Computed values

| Formula | Case | Functional | Remark | Result |
|---|---|---|---|---|
| elementary step Mo(NH2)F* → Mo(NH2)* + F* on β-Mo2N(001) (Mo/N termination) | - | harmonic transition-state theory on RPBE//rev-vdW-DF2 | the program warned about an electronic state | log10 k_fwd (s⁻¹) at 200 °C 1.1; log10 k_fwd (s⁻¹) at 300 °C 3.2; log10 k_fwd (s⁻¹) at 400 °C 4.7; log10(k_rev/s⁻¹) at 300 °C, per site at unit coverages 9.7 |
| Al(C2H5)3* + RuCl2(CO)3* → Al(C2H5)3Cl* + RuCl(CO)3* step on the (100) surface of RuAl with Al termination | - | harmonic transition-state theory on RPBE//rev-vdW-DF2 | only an estimate, as no saddle converged | log10(k_f/s⁻¹) at 200 °C, per site at unit coverages 6.2; log10(k_f/s⁻¹) at 300 °C, per site at unit coverages 7.2; log10(k_f/s⁻¹) at 400 °C, per site at unit coverages 8.0 |
| clean ruthenium (0001) surface | reaction Ru(tmm)(CO)3 → C7H5O3Ru* + H* (by C-H scission; Ru(tmm)(CO)3 = tricarbonyl(trimethylenemethane)ruthenium) at a full inhibitor layer of methanethiol (bound by MeSH → CH3S* + ½ H2; 6.3 per nm²), less one molecule per cell,, 1.57 nm² surface unit cell, gas-phase pressure of 10 Pa | transition-state theory on optB88-vdW//r2SCAN+rVV10 | not checked against measurements; an unconfirmed saddle; the inhibitors move aside, over an unknown barrier; with estimated vibrations | Arrhenius activation energy E_a with the adsorbed state as initial state, T = 250 °C 0.95 eV; log10[k(250 °C)/s⁻¹] for the adsorbed precursor state reacting 3.3; log10 of the reaction probability at 250 °C -8.7 |
| Σ37 (610)[001] symmetric tilt grain boundary in bcc Mo | - | RPBE | not checked against measurements | ideal work of separation 4.28 J m⁻² |